Calculated properties

RPBE at r²SCAN's lattice gives the P_Si-Sc_Si associate in 4H-SiC (4H polytype, charge +1, C1 symmetry, local vibrational mode: the only one, mostly of atoms other than the defect's P, in a phonon gap) (remark: its lab check passed, but had no case like this) a harmonic frequency ω of 662 cm⁻¹.

HSE06 at r²SCAN's lattice gives the Al_In-N_O associate in bixbyite In2O3 (Ia-3, No. 206) (charge +2, C1 symmetry, local vibrational mode: the 3rd highest of 3 found about its light atoms, in a phonon gap) (remark: its lab check passed, but had no case like this) a harmonic frequency ω of 279 cm⁻¹.

r²SCAN+rVV10 predicts that the band of the antisymmetric Si-Cl stretch of Cl bonded to Si (one mode per cell) at the reacting site after the step SiHCl3(g) → SiHCl2* + Cl* (at two bonded surface atoms (bare Ge and bare Ge)) on Si(110) slab with H atoms on the remaining surface sites (supercell cross-section 1.3 nm²) (remark: the product may have lower forms) has a harmonic frequency ω of 567 cm⁻¹ and a harmonic freq. (deuterated, H → D) of 551 cm⁻¹.

r2SCAN meta-GGA predicts that B on Ga's site next to interstitial Be in wurtzite GaN (P63mc) (charge 0, C1 but nearly Cs symmetry, local vibrational mode: the 13th highest of 13, in a phonon gap) (remark: its lab check passed, but had no case like this) has a harmonic frequency ω of 371 cm⁻¹ and a harmonic vibrational frequency with the defect's ¹¹B replaced by ¹⁰B of 372 cm⁻¹.

rev-vdW-DF2 predicts that the band of the Ga-O stretch of OH bonded to Ga (one mode per cell) at the reacting site before the step O-SiH2(NEt2)* + H2O → O-SiH2(OH)* + HNEt2 (earlier: SiH2(NEt2)2 binds at O-H and loses NEt2 as HNEt2) on a-InGaZnO4 (6.9 OH/nm²) (supercell cross-section 1.2 nm²) (remark: such values missed their lab check in r2SCAN+rVV10; one small patch, and a learned potential made the glass) has a harmonic frequency ω of 584 cm⁻¹.

r²SCAN+rVV10 gives the band of the bend of OH bonded to two Hf (the 4th highest in wavenumber of 6 such; one mode per cell) at the reacting site after the step O-H* + TaCl5 → O-TaCl4* + HCl on hydroxylated (-111) face of monoclinic-phase HfO2 with singly coordinated OH at 2.3 nm⁻² and bridging OH at 2.3 nm⁻² (supercell cross-section 1.3 nm²) (remark: such values missed their lab check in r2SCAN+rVV10; the product may have lower forms) a harmonic frequency ω of 878 cm⁻¹ and a harmonic freq. (deuterated, H → D) of 647 cm⁻¹.

rev-vdW-DF2 predicts that the band of the symmetric N-C stretch of CH3 bonded to N (3 modes per cell) at the reacting site after the step O-H* + Hf(NMe2)4 → O-Hf(NMe2)3* + HNMe2 on Si0.5Ge0.5(100), with OH on each dimer's Si and H on its Ge, on alternate sides of the row (supercell cross-section 1.2 nm²) (remark: one random arrangement of the alloy; the product may have lower forms) has a mean harmonic wavenumber weighted by IR intensity of 937 cm⁻¹.

r2SCAN meta-GGA gives the B_Ga-Cu_Ga associate in ZB GaAs (charge -1, Cs symmetry, local vibrational mode: the 2nd highest of 3) (remark: a nearby empty level may soften the modes too much) a harmonic frequency ω of 480 cm⁻¹, an ω_harm (64-site cell, 1 k-point) of 488 cm⁻¹ and a harmonic vibrational frequency with the defect's ¹¹B replaced by ¹⁰B of 501 cm⁻¹.

rev-vdW-DF2 gives the band of the umbrella of GeH3 bonded to Ge (one mode per cell) at the reacting site after the step GeH4(g) → GeH3* + H* (at the two atoms of one dimer (bare Ge and bare Ge)) on clean Ge(001)-2×1 (2.6 nm² cell) (remark: the product may have lower forms) a harmonic frequency ω of 742 cm⁻¹.

PBEsol at r²SCAN's lattice predicts that the Be_Ga-C_O associate in beta-Ga2O3 (C2/m, No. 12) (charge +1, at a 4-fold site of Ga, 4-fold site of Ga and a 3-fold site of O, C1 symmetry, local vibrational mode: the 2nd highest of 3, shared by the defect's Be and C) (remark: its lab check passed, but had no case like this) has a harmonic frequency ω of 1064 cm⁻¹.

HSE06 at r²SCAN's lattice predicts that the Si_Ge-H_i associate in rutile GeO2 (P42/mnm, No. 136) (charge +1, Cs symmetry, local vibrational mode: the highest of 4, mainly a stretch of O-H) (remark: rough, as the stretch pulls hard on its neighbours) has a harmonic frequency ω of 3422 cm⁻¹.

rev-vdW-DF2 gives the band of the bend of OH bonded to Hf and Si (one mode per cell) at the reacting site after the step Hf-O-H* + Ti(OMe)4 → Hf-O-Ti(OMe)3* + MeOH (earlier: HfCl4 binds at O-H and loses Cl as HCl, then H2O replaces the grafted group's Cl with OH, releasing HCl (three times)) on Q³ α-cristobalite SiO2(101) surface (4.9 SiOH nm⁻²) (supercell cross-section 1.6 nm²) (remark: such values missed their lab check in r2SCAN+rVV10; the product may have lower forms) a harmonic frequency ω of 999 cm⁻¹.

PBEsol at r²SCAN's lattice predicts that the N_O-Si_Y associate in cubic Y2O3 (charge +1, C1 symmetry, local vibrational mode: the 3rd highest of 5, shared by the defect's Si and N) (remark: its lab check passed, but had no case like this) has a harmonic frequency ω of 719 cm⁻¹.

r2SCAN meta-GGA predicts that the Hf_Al-N_O associate in rhombohedral LaAlO3 (charge 0, C1 symmetry, further mode above the host's phonon bands: the only one, largest on an O with 1 Al, 1 Hf and 2 La as neighbours) (remark: the structure changed as it relaxed) has a harmonic frequency ω of 832 cm⁻¹.

DFT (PBEsol) gives the band of the torsion of CH3 bonded to N (mixed with the symmetric Ru-N stretch of N bonded to two C and two Ru; motion of the slab's own bonds; one mode per cell) at the reacting site after the step SiMe3(NMe2) → SiMe3* + NMe2* on Ru(0001) with hcp-site O at one-quarter-monolayer coverage in a (2×2) arrangement (supercell cross-section 1.0 nm²) (remark: such values missed their lab check in r2SCAN+rVV10; the product may have lower forms) a harmonic frequency ω of 388 cm⁻¹.

r²SCAN+rVV10 gives the band of the bend of OH bonded to two Al (the 3rd highest in wavenumber of 3 such; one mode per cell) at the reacting site after the step O-SiMe3* + Al2Me6 → O-Al2Me5* + SiMe4 (earlier: SiMe3(NMe2) binds at O-H and loses NMe2 as HNMe2) on hydroxyl-covered (0001) face of alpha-Al2O3 with 15.3 bridged OH groups/nm² (supercell cross-section 1.4 nm²) (remark: such values missed their lab check in r2SCAN+rVV10; the product may have lower forms; less sure, as it couples to atoms that were held) a harmonic frequency ω of 811 cm⁻¹ and a harmonic freq. (deuterated, H → D) of 642 cm⁻¹.

rev-vdW-DF2 gives the band of the antisymmetric C-H stretch of CH3 bonded to C (2 modes per cell) at the reacting site after the step Ru(EtCp)2 → C14H17Ru* + H* (Ru(EtCp)2 dissociates at a C-H bond of an ethyl's CH3) on (2×2)-O/Ir(111), 0.25 ML in fcc hollow sites (supercell cross-section 1.0 nm²) (remark: such values missed their lab check in r2SCAN+rVV10; the product may have lower forms) a mean harmonic wavenumber weighted by IR intensity of 2998 cm⁻¹.

rev-vdW-DF2 gives the band of the Si-N stretch of NH2 bonded to Si (the higher in wavenumber of 2 such; 2 modes per cell) at the reacting site after the step N-H* + Hf(NEtMe)4 → N-Hf(NEtMe)3* + HNEtMe on β-Si3N4(0001) surface terminated with 6.0 NH2 and 6.0 NH per nm² (supercell cross-section 1.5 nm²) (remark: such values missed their lab check in r2SCAN+rVV10; the product may have lower forms) a mean harmonic wavenumber weighted by IR intensity of 835 cm⁻¹.

DFT (PBEsol) gives the band of the bend of NH bonded to three Al (4 modes per cell) at the reacting site before the step N-H* + HfCl4 → N-HfCl3* + HCl on saturated AlN(10-10) with one Al–NH2 bond per topmost Al and one N–H bond per topmost N (supercell cross-section 0.9 nm²) a mean harmonic wavenumber weighted by IR intensity of 953 cm⁻¹.

DFT (PBEsol) predicts that the band of the rock of CH3 bonded to Si (the highest in wavenumber of 3 such; 3 modes per cell) at the reacting site after the step SiMe3(NMe2) → SiMe3* + NMe2* on uncovered InAs(110) (supercell cross-section 1.6 nm²) (remark: the product may have lower forms) has a mean harmonic wavenumber weighted by IR intensity of 815 cm⁻¹.

r2SCAN meta-GGA predicts that the S_As-V_Ga associate in CuAu-I ordered In0.5Ga0.5As (In and Ga in alternate (001) planes (the real alloy is mostly random), charge -2, Cs symmetry, local vibrational mode: the 2nd highest of 2) has a harmonic frequency ω of 285 cm⁻¹, an ω_harm (64-site cell, 1 k-point) of 288 cm⁻¹ and a harmonic vibrational wavenumber after ³²S → ³⁴S isotopic substitution at the S atom of the defect of 278 cm⁻¹.

r²SCAN+rVV10 gives a gain peak (mostly the antisymmetric C-H stretch of CH3 bonded to C; the higher in wavenumber of 2 such) in the infrared difference spectrum (after less before, reacting groups only, field normal to the surface, 20 cm-1 line width) of the step Ru(dmbd)(CO)3 → Ru(dmbd)(CO)2* + CO* (dmbd = 2,3-dimethylbutadiene) on clean W(110) surface (supercell cross-section 1.1 nm²) (remark: such values missed their lab check in r2SCAN+rVV10; the product may have lower forms) a harmonic frequency ω of 3070 cm⁻¹.

r2SCAN meta-GGA gives the Be_Ga-V_Sb associate in cubic GaSb (charge 0, Cs symmetry, local vibrational mode: the highest of 3) a harmonic frequency ω of 513 cm⁻¹ and an ω_harm (64-site cell, 1 k-point) of 516 cm⁻¹.

DFT (PBEsol) gives the band of the C-H stretch of CH2 bonded to C and three Mo (the lower in wavenumber of 2 such; one mode per cell) at the reacting site after the step Et* → CH2=CH2* + H* (earlier: Et is adsorbed alone) on clean Mo(110) surface (supercell cross-section 1.1 nm²) (remark: such values missed their lab check in r2SCAN+rVV10; the product may have lower forms) a harmonic frequency ω of 2316 cm⁻¹.

r2SCAN meta-GGA gives a vacancy of P next to interstitial H in zinc-blende GaP (F-43m) (charge 0, C2v symmetry, local vibrational mode: the highest of 3) (remark: the cell may be too small; may depend on the cell's size and k-points; rough, as the stretch pulls hard on its neighbours) a harmonic frequency ω of 829 cm⁻¹ and a harmonic frequency with the defect's H replaced by D of 598 cm⁻¹.

r²SCAN+rVV10 predicts that the band of the bend of PH bonded to Ga, In and P (the higher in wavenumber of 2 such; one mode per cell) at the reacting site before the step Zn(CH3)2(g) + H* → ZnCH3* + CH4(g) (at a surface P atom; with one H on each dimer) on H-covered In0.5Ga0.5P(001)-2×2 (1.3 nm² cell) has a harmonic frequency ω of 753 cm⁻¹ and a harmonic freq. (deuterated, H → D) of 544 cm⁻¹.

DFT (PBEsol) gives the band of the bend of CH bonded to two C and Ru (mixed with the C-C stretch of CH bonded to two C and Ru; the highest in wavenumber of 6 such; 2 modes per cell) at the reacting site after the step RuCp2 → Ru(C5H5)* + C5H5* on bare Rh(111) (1.0 nm² cell) (remark: such values missed their lab check in r2SCAN+rVV10; the product may have lower forms) a mean harmonic wavenumber weighted by IR intensity of 1398 cm⁻¹.

r2SCAN meta-GGA gives the Sn_C-C_i associate in cubic diamond (C) (charge -1, Cs symmetry, further mode above the host's phonon bands: the 2nd highest of 3 calculated, largest on a C with 4 C as neighbours) (remark: the defect has a further local mode, which wasn't calculated) a harmonic frequency ω of 1402 cm⁻¹.

PBEsol at r²SCAN's lattice predicts that the Al_Hf-Si_Hf associate in ordered Hf0.5Zr0.5O2 (Pc, No. 7) (polar orthorhombic phase, Hf and Zr in alternate (001) planes, charge -1, C1 symmetry, local vibrational mode: the 2nd highest of 3, mainly a stretch of O-Si) (remark: its lab check passed, but had no case like this) has a harmonic frequency ω of 859 cm⁻¹.

DFT (PBEsol) gives the band of the Si-P stretch of PH2 bonded to Si (mixed with the motion of the slab's own bonds; one mode per cell) at the reacting site after the step PH3(g) → PH2* + H* (at the two atoms of one dimer (bare Si and bare Si)) on 2×1 reconstruction of clean Si0.75Ge0.25(001) (supercell cross-section 2.4 nm²) (remark: the product may have lower forms) a harmonic frequency ω of 453 cm⁻¹.

rev-vdW-DF2 predicts that the band of the symmetric C-H stretch of CH3 bonded to N (2 modes per cell) at the reacting site after the step SiMe3(NMe2) → SiMe3* + NMe2* on clean Au(111) surface (supercell cross-section 1.2 nm²) (remark: such values missed their lab check in r2SCAN+rVV10; the real surface's full reconstruction is left out; the product may have lower forms) has a mean harmonic wavenumber weighted by IR intensity of 2858 cm⁻¹.

PBEsol at r²SCAN's lattice predicts that the Ti_Mg-H_i associate in periclase (MgO) (charge 0, C3v symmetry, local vibrational mode: the 2nd highest of 2, 2-fold degenerate) has a harmonic frequency ω of 1532 cm⁻¹.